{"compound": "rhombohedral Pb2As2STe4", "space_group": "R3m, no. 160", "method": "rVV10", "incompressibility [GPa]": 35}